DFT results

With GGA-PBEsol, we obtain for L10-ordered MnGa (+2% [110] uniaxial strain) (remark: not the ground state) a net magnetic moment of 0.00 μB/atom.
With GGA-PBEsol, we obtain for CeCoNiBi₂ in P4/nmm, #129 a net magnetic moment of 0.06 μB/atom.